Computed values

A neutral missing Ni atom (next to 6 Ga and 4 Ni) in monoclinic Ga7Ni5Sc (C2, #5) (calculated in a cell of 26 atoms) was studied in r2SCAN, where its mean outward displacement of first-shell atoms from the defect site equals -0.043 Å and its displacement d_max of the most displaced host atom equals 0.096 Å.
A neutral missing O atom (site 1 of 5) in rhombohedral Zn2Sc2O5 (R3m, #160) (calculated in a cell of 36 atoms) was studied in r2SCAN, where its mean outward displacement of first-shell atoms from the defect site equals -0.047 Å and its displacement d_max of the most displaced host atom equals 0.054 Å.
Within r2SCAN, a neutral Pt-on-Ru antisite in orthorhombic Pt5RuTi2 (Pbam, #55) (calculated in a cell of 32 atoms) is found to have a mean outward displacement of first-shell atoms from the defect site of 0.029 Å and a displacement d_max of the most displaced host atom of 0.063 Å.
Within r2SCAN, a neutral missing W atom in tetragonal tungstia (P-421m, #113) (calculated in a cell of 32 atoms) is found to have a mean outward displacement of first-shell atoms from the defect site of -0.341 Å and a displacement d_max of the most displaced host atom of 2.270 Å.
A neutral missing Pt atom in triclinic Pd8Pt2Mg (P-1, #2) (calculated in a cell of 33 atoms) was studied in r2SCAN, where its mean outward displacement of first-shell atoms from the defect site equals -0.042 Å and its displacement d_max of the most displaced host atom equals 0.089 Å.
Within r2SCAN, a neutral missing Zn atom (site 1 of 3) in orthorhombic Zn3Mg2S4Se (Imm2, #44) (calculated in a cell of 30 atoms) is found to have a mean outward displacement of first-shell atoms from the defect site of -0.003 Å and a displacement d_max of the most displaced host atom of 0.082 Å.
Within r2SCAN, a neutral missing Tl atom in rhombohedral TlOsCl6 (R-3m, #166) (calculated in a cell of 32 atoms) is found to have a mean outward displacement of first-shell atoms from the defect site of 0.039 Å and a displacement d_max of the most displaced host atom of 0.093 Å.
Within r2SCAN, a neutral missing Au atom in cubic Cu7Au (Fm-3m, #225) (calculated in a cell of 32 atoms) is found to have a mean outward displacement of first-shell atoms from the defect site of -0.084 Å and a displacement d_max of the most displaced host atom of 0.084 Å.
A neutral Cr-on-P antisite in triclinic VCrP2O8F2 (P-1, #2) (calculated in a cell of 28 atoms) was studied in HSE06, where its mean outward displacement of first-shell atoms from the defect site equals 0.088 Å and its displacement d_max of the most displaced host atom equals 0.238 Å.
Within r2SCAN, a neutral missing Cu atom (14-fold site) in orthorhombic Al2ZnCu3 (Imma, #74) (calculated in a cell of 24 atoms) is found to have a mean outward displacement of first-shell atoms from the defect site of -0.044 Å and a displacement d_max of the most displaced host atom of 0.138 Å.
Within r²SCAN+rVV10, a neutral missing Se atom (site 2 of 2) in trigonal MoSeTe (P-3m1, #164) (calculated in a cell of 36 atoms) is found to have a mean outward displacement of first-shell atoms from the defect site of 0.070 Å and a displacement d_max of the most displaced host atom of 0.169 Å.
A neutral missing Zn atom (next to 4 S) in rhombohedral Zn2CdS2Se (R3m, #160) (calculated in a cell of 24 atoms) was studied in r2SCAN, where its mean outward displacement of first-shell atoms from the defect site equals 0.013 Å and its displacement d_max of the most displaced host atom equals 0.102 Å.